Computed values

Compound  System  Theory  Remark  Height of the Cu atom above its initial position at 121.97 fs [Å]  Height of the Cu atom above its initial position at 154.66 fs [Å]
initially bare Cu(111), then modified (added F: 1.5 per nm²)  recoil ejection of Cu from the surface, kick along the outward normal to the Cu atom, which has 9 Cu-Cu and 1 Cu-F bonds to the surface and lies 1.40 Å below the highest atom, 0.66 nm² cell at 0 K, one trajectory after a recoil of 5.706 eV  r²SCAN molecular dynamics  may be off, as the trajectory didn't conserve energy well  3.52  4.04